When MgAl3Si6 (Pmma) is calculated with r2SCAN meta-GGA, the theoretical density is 2.39 g/cm^3, the energy above the lowest-energy combination of other phases is 114 meV atom⁻¹, the cohesive energy Ec is 3.97 eV atom⁻¹ and the density of states at the Fermi level is 0.19 per eV per atom.
We ran r2SCAN meta-GGA on Al₅Nb₃O₁₂ (P6₃/m, No. 176) and found that its theoretical density is 5.07 g/cm^3, its energy above the lowest-energy combination of other phases is 81 meV atom⁻¹ and its cohesive energy Ec is 6.52 eV atom⁻¹.
When Rb2GdYS4 (R-3m) is calculated with r2SCAN meta-GGA, the theoretical density is 4.08 g/cm^3, the energy above the lowest-energy combination of other phases is 0 meV atom⁻¹ and the cohesive energy Ec is 4.82 eV atom⁻¹.
We ran r2SCAN meta-GGA on Ti₃O₄F (Immm, No. 71) and found that its theoretical density is 4.40 g/cm^3, its energy above the lowest-energy combination of other phases is 11 meV atom⁻¹, its cohesive energy Ec is 6.52 eV atom⁻¹ and its density of states at the Fermi level is 0.43 per eV per atom.
We ran r2SCAN+U on nickel(II) stannate (NiSnO₃) (R3̄, No. 148) and found that its theoretical density is 6.71 g/cm^3 and its energy above the lowest-energy combination of other phases is 52 meV atom⁻¹.
When silver gallium ditelluride (AgGaTe₂) (R3m, No. 160) is calculated with HSE06+D3, the theoretical density is 6.83 g/cm^3 and the energy above the lowest-energy combination of other phases is 177 meV atom⁻¹. In experiments on AgGaTe2 (chalcopyrite, I-42d), the density is 6.05 g/cm³ (X-ray).
When Mg₄HfN₄ (P1̄, No. 2) is calculated with r2SCAN meta-GGA, the theoretical density is 4.83 g/cm^3, the energy above the lowest-energy combination of other phases is 113 meV atom⁻¹ and the cohesive energy Ec is 4.74 eV atom⁻¹.
When Y₃C₂S (P6₃/mmc, No. 194) is calculated with DFT (PBEsol), the theoretical density is 5.06 g/cm^3, the energy above the lowest-energy combination of other phases is 159 meV atom⁻¹ and the density of states at the Fermi level is 0.47 per eV per atom.
We ran r2SCAN meta-GGA on LiIn₃AlGeSb₃ (P1, No. 1) and found that its theoretical density is 5.15 g/cm^3, its energy above the lowest-energy combination of other phases is 28 meV atom⁻¹ and its cohesive energy Ec is 2.91 eV atom⁻¹.
When Sn3Te2Se (P3m1) is calculated with r2SCAN+rVV10, the theoretical density is 6.34 g/cm^3, the energy above the lowest-energy combination of other phases is 19 meV atom⁻¹ and the cohesive energy Ec is 3.35 eV atom⁻¹.
We ran r2SCAN+rVV10 on NaNbS₂ (P6₃/mmc, No. 194) and found that its theoretical density is 4.23 g/cm^3, its energy above the lowest-energy combination of other phases is -61 meV atom⁻¹ and its cohesive energy Ec is 4.96 eV atom⁻¹.
When LiAl3Si6 (Pmma) is calculated with r2SCAN meta-GGA, the theoretical density is 2.31 g/cm^3, the energy above the lowest-energy combination of other phases is 60 meV atom⁻¹, the cohesive energy Ec is 4.05 eV atom⁻¹ and the density of states at the Fermi level is 0.13 per eV per atom.
We ran rev-vdW-DF2 on diarsenic trisulfide (As₂S₃) (P6₃, No. 173) and found that its theoretical density is 3.20 g/cm^3. In the lab, As2S3 (orpiment, P21/c) shows a density of 3.52 g/cm³.
When Ba₃Ti₃O₆(BO₃)₂ (P6̄2m, No. 189) is calculated with r2SCAN meta-GGA, the theoretical density is 4.99 g/cm^3, the energy above the lowest-energy combination of other phases is 14 meV atom⁻¹ and the cohesive energy Ec is 6.55 eV atom⁻¹.
When Os4Al4Ge3 (P-4c2) is calculated with r2SCAN meta-GGA, the theoretical density is 11.16 g/cm^3, the energy above the lowest-energy combination of other phases is 51 meV atom⁻¹ and the cohesive energy Ec is 5.64 eV atom⁻¹.
When Sn₇Te₃S₁₀Cl₈ (P1, No. 1) is calculated with r2SCAN+rVV10, the theoretical density is 3.77 g/cm^3, the energy above the lowest-energy combination of other phases is 32 meV atom⁻¹ and the cohesive energy Ec is 3.28 eV atom⁻¹.
We ran r2SCAN meta-GGA on Sc₂Nb₇Ni (P4/mmm, No. 123) and found that its theoretical density is 7.33 g/cm^3, its energy above the lowest-energy combination of other phases is 74 meV atom⁻¹, its cohesive energy Ec is 5.80 eV atom⁻¹ and its density of states at the Fermi level is 1.28 per eV per atom.
When Ag₂GaAlSe₄ (I4̄, No. 82) is calculated with r2SCAN+rVV10, the theoretical density is 5.35 g/cm^3, the energy above the lowest-energy combination of other phases is 1 meV atom⁻¹ and the cohesive energy Ec is 3.60 eV atom⁻¹.
We ran r2SCAN+rVV10 on Be₂PH (P2₁/m, No. 11) and found that its theoretical density is 1.89 g/cm^3, its energy above the lowest-energy combination of other phases is 86 meV atom⁻¹ and its cohesive energy Ec is 3.57 eV atom⁻¹.
We ran r2SCAN+rVV10 on LiIn₃AlAs₃Se₂ (Imm2, No. 44) and found that its theoretical density is 4.86 g/cm^3 and its energy above the lowest-energy combination of other phases is 49 meV atom⁻¹.
When Au₃InO₆ (R3̄m, No. 166) is calculated with r2SCAN meta-GGA, the theoretical density is 8.38 g/cm^3, the energy above the lowest-energy combination of other phases is 55 meV atom⁻¹ and the cohesive energy Ec is 3.52 eV atom⁻¹.
We ran r2SCAN meta-GGA on Fe₂NiH (I4/mmm, No. 139) and found that its theoretical density is 7.79 g/cm^3, its energy above the lowest-energy combination of other phases is 47 meV atom⁻¹, its cohesive energy Ec is 4.08 eV atom⁻¹ and its density of states at the Fermi level is 0.34 per eV per atom.
When IrGa₃ (P4₂/mnm, No. 136) is calculated with r2SCAN meta-GGA, the theoretical density is 9.49 g/cm^3 and the cohesive energy Ec is 4.29 eV atom⁻¹.
We ran r2SCAN+U on potassium cuprate(III) (KCuO₂) (Immm, No. 71) and found that its theoretical density is 3.24 g/cm^3 and its energy above the lowest-energy combination of other phases is -36 meV atom⁻¹.
We ran r2SCAN+rVV10 on SnBiSb₂ (R3̄m, No. 166) and found that its theoretical density is 7.92 g/cm^3, its energy above the lowest-energy combination of other phases is 33 meV atom⁻¹, its cohesive energy Ec is 2.88 eV atom⁻¹ and its density of states at the Fermi level is 0.50 per eV per atom.
We ran r2SCAN+rVV10 on LaInSb2 (P21/m) and found that its theoretical density is 7.04 g/cm^3, its energy above the lowest-energy combination of other phases is 24 meV atom⁻¹, its cohesive energy Ec is 3.95 eV atom⁻¹ and its density of states at the Fermi level is 0.21 per eV per atom.
When copper(I) dicyanamide (CuC₂N₃) (Cmcm, No. 63) is calculated with r2SCAN+rVV10, the theoretical density is 2.83 g/cm^3, the energy above the lowest-energy combination of other phases is 346 meV atom⁻¹ and the cohesive energy Ec is 5.33 eV atom⁻¹.
When lithium vanadium disulfide (LiVS₂) (C2/m, No. 12) is calculated with r2SCAN meta-GGA, the theoretical density is 3.21 g/cm^3 and the cohesive energy Ec is 4.41 eV atom⁻¹.
We ran DFT (PBEsol) on Ti3Ta7 (P2/m) and found that its theoretical density is 13.48 g/cm^3, its energy above the lowest-energy combination of other phases is 41 meV atom⁻¹ and its density of states at the Fermi level is 1.47 per eV per atom.
When HgGa2Te2 (R-3m) is calculated with r2SCAN+D4, the theoretical density is 6.21 g/cm^3 and the energy above the lowest-energy combination of other phases is 90 meV atom⁻¹.
We ran r2SCAN+rVV10 on LiBaSb (P6₃/mmc, No. 194) and found that its theoretical density is 4.65 g/cm^3, its energy above the lowest-energy combination of other phases is -70 meV atom⁻¹ and its cohesive energy Ec is 3.35 eV atom⁻¹.
We ran r2SCAN+U on Nd₂Cr₃O₁₂ (C2/c, No. 15) and found that its theoretical density is 4.55 g/cm^3 and its energy above the lowest-energy combination of other phases is 13 meV atom⁻¹.